Calculated properties

1. freestanding (10-10)-oriented film of wurtzite GaN (P63mc, 5 cation layers thick), uncovered surfaces: r2SCAN on r2SCAN+rVV10 geometries (remark: not checked against measurements) surface energy (mean of both faces) 1.9 J/m2, energy relative to the bulk wurtzite (P63mc) phase 386.7 meV per cation, magnitude of the difference between its faces' vacuum levels 0.00 eV
2. hexagonal VSi2(10-11) surface [P6222, #180], outer planes as cut: VSi/Si/Si2/Si at depths of 0.0/0.5/1.1/1.7 Å: optB88-vdW//rev-vdW-DF2 (remark: not checked against measurements) surface energy (at mid-range chemical potentials) 2.2 J/m2
3. isolated slab with 5 metal-atom layers built from bulk P42/nmc ZrO2 in the (101) orientation, NH3 adsorbed on both surfaces at 1 per 45 Å² each, indexed to lattice parameters 3.6, 3.6 and 5.2 Å: r2SCAN on r2SCAN+rVV10 geometries (remark: not checked against measurements) surface energy (mean of both faces, relative to the crystal and free NH3 at 0 K) 0.8 J/m2, energy relative to the bulk monoclinic (P21/c) phase and free NH3 at 0 K 312.7 meV per cation, energy of the crystal that it was cut from relative to the bulk monoclinic (P21/c) phase 79.8 meV per cation, energy change from the bare film (per NH3 taken up, negative if favorable) -1.187 eV
4. substrate-free HfO2 film with a thickness of 12 cation layers, cut parallel to the (011) plane of the polar Pca21 crystal, P along c, adsorption of 1 OH⁻ on the P+ surface and 1 H⁺ on the P− surface per 37 Å²: r2SCAN on r2SCAN+rVV10 geometries (remark: not checked against measurements) surface energy (mean of both faces, relative to the crystal and free H2O at 0 K) 1.2 J/m2, energy relative to the bulk monoclinic (P21/c) phase and free H2O at 0 K 302.3 meV per cation, energy of the crystal that it was cut from relative to the bulk monoclinic (P21/c) phase 61.7 meV per cation, energy change from the bare film (per pair of charges put on the faces, taking up H2O, negative if favorable) -4.084 eV
5. a free-standing (001) film of 6 cation layers cut from monoclinic (P21/c) Hf0.5Zr0.5O2, Hf and Zr in alternate planes, with 2 HF taken up on each face per 27 Å² cell: PBEsol on r2SCAN+rVV10 geometries (remark: not checked against measurements) surface energy (mean of both faces, relative to the crystal and free HF at 0 K) -0.7 J/m2, energy relative to the bulk monoclinic (P21/c) phase and free HF at 0 K -189.1 meV per cation, energy of the crystal that it was cut from relative to the bulk monoclinic (P21/c) phase 0.1 meV per cation, energy change from the bare film (per HF taken up, negative if favorable) -1.912 eV
6. a free-standing (01-12) film of 8 cation layers cut from α (corundum, R-3c) Ga2O3, indexed on a 5.0 × 5.0 × 13.4 Å cell, bare: PBEsol on r2SCAN+rVV10 geometries (remark: not checked against measurements) surface energy (mean of both faces) 1.4 J/m2, energy relative to the bulk β (C2/m) phase 313.5 meV per cation, energy of the crystal that it was cut from relative to the bulk β (C2/m) phase 24.7 meV per cation, magnitude of the difference between its faces' vacuum levels 0.00 eV
7. free-standing rutile (P42/mnm) TiO2(101) slab with 6 cation layers, 2×1 lateral supercell (A = 50 Å²), top and bottom surfaces each carrying 5 H2O: LDA on r2SCAN+rVV10 geometries (remark: the same calculation in r2SCAN+rVV10 missed its lab check) surface energy (mean of both faces, relative to the crystal and free H2O at 0 K) -1.1 J/m2, energy change from the bare film (per H2O taken up, negative if favorable) -1.509 eV
8. a free-standing (100) film of 10 cation layers cut from α-PbO2-type (Pbcn) SnO2, indexed on a 4.7 × 5.7 × 5.2 Å cell, bare: PBEsol on r2SCAN+rVV10 geometries (remark: not checked against measurements) surface energy (mean of both faces) 1.7 J/m2, energy relative to the bulk rutile (P42/mnm) phase 363.3 meV per cation, energy of the crystal that it was cut from relative to the bulk rutile (P42/mnm) phase 42.4 meV per cation, magnitude of the difference between its faces' vacuum levels 0.00 eV
9. orthorhombic PtSi(001) surface [Pnma, #62], outer planes as cut: Pt/Si/Si/Pt at depths of 0.0/0.7/1.7/2.3 Å, axes: 5.7 × 3.6 × 6.0 Å: RPBE//rev-vdW-DF2 (remark: not checked against measurements) surface energy 1.7 J/m2
10. Ni2Si [Pnma], (102) surface, outer planes as cut: Si/Si/Si/Ni at depths of 0.0/0.1/0.2/0.4 Å, axes: 5.0 × 3.7 × 7.0 Å: rev-vdW-DF2 (remark: not checked against measurements) surface energy (at mid-range chemical potentials) 2.2 J/m2, surface energy (Si-poor limit) 2.4 J/m2, surface energy (Si-rich limit) 2.1 J/m2
11. WSi2, (2 2 -1) surface plane, C11b structure, unreconstructed, vicinal to (110), third lowest-energy edge termination in PBEsol at midway chemical potentials, whose least coordinated atom is W with 5 neighbours, with 1 fewer Si atom per period than the crystal and its terraces would have: LDA on rescaled PBEsol geometries (remark: not checked against measurements) surface energy (chemical potentials midway between the pure elements' limits) 3.0 J/m2
12. a free-standing (110) film of 4 cation layers cut from rutile (P42/mnm) GeO2, at -2% biaxial strain, bare: r2SCAN on r2SCAN+rVV10 geometries (remark: not checked against measurements) surface energy (mean of both faces, relative to the equally strained crystal) 1.1 J/m2, energy relative to the bulk rutile (P42/mnm) phase without strain 361.7 meV per cation, energy of the equally strained crystal that it was cut from relative to the bulk rutile (P42/mnm) phase without strain 61.7 meV per cation, magnitude of the difference between its faces' vacuum levels 0.00 eV